Computed values

cubic Sr₆Sn₂NF in Fm3̄m by r2SCAN+rVV10 → bulk over shear modulus 1.21, longitudinal sound speed 4.35 km/s, transverse sound speed 2.73 km/s, mean sound speed 3.01 km/s, Debye temperature 295 K, minimum lattice thermal conductivity 0.59 W/(m K)
monoclinic Li₃Al₂CrO₆ in C2/m by HSE06 → calculated least direct gap 5.80 eV